Simulation summary

crystal  symmetry  case  theory  valence-band deformation potential [eV]
Si₁₉C₄  P4̄3n  temperature: 900, bands: hse06, carriers: holes, doping: 19  strained cells' levels (r²SCAN, without spin-orbit coupling)  1.0